optB88-vdW gives the (10-10) hexagonal TaZrLi surface (space group P6_3/mmc) (12.4 Å film) a work function φ of 2.98 eV. rev-vdW-DF2 gives a sheet of VOBr (vanadium(III) oxide bromide) a work function φ of 5.12 eV. PBEsol predicts that the (10-10) trigonal Sn2CuAu surface (space group P-3m1) (14.7 Å film) has a work function φ of 4.32 eV. r2SCAN gives the (10-10) surface plane of hexagonal NbC (columbium carbide) (space group P6_3/mmc) (10.8 Å film) a work function φ of 3.56 eV. Measurements on NbC (Fm-3m) find a work function of 4.02 eV (298 K). r2SCAN predicts that the (100) surface of CaPd2As2 (space group I4/mmm) (8.6 Å film) has a work function φ of 4.17 eV. MS2 gives the (100) surface of monoclinic CoGe (space group C2/m) (17.1 Å film) a work function φ of 4.57 eV. PBE gives the (1 0 0) tetragonal Sn2Cu2La surface (space group P4/nmm) (4.5 Å film) a work function φ of 4.02 eV. PBE predicts that the (11-20) rhombohedral TaYC2 surface (space group R-3m) (9.7 Å film) has a work function φ of 3.20 eV. PBEsol predicts that a (0001) film of TaSi2 (tantalum disilicide) (about 9 Å thick, with Hf for the outermost Ta) has a work function φ of 3.60 eV. PBE gives the (10-10) rhombohedral ordered Sc0.5Ga0.5N surface (space group R-3m) (4.5 Å film) a work function φ of 3.02 eV. PBEsol gives the (10-10) α-nickel sulphide surface (5.9 Å film) a work function φ of 5.40 eV. PBEsol predicts that a neutral vacancy on the nitrogen sublattice (VN) (next to 3 Hf and 1 Zr) in a sheet of ZrHfN2Cl2 (24-atom cell) (remark: doubtful) has a work function φ of 4.50 eV.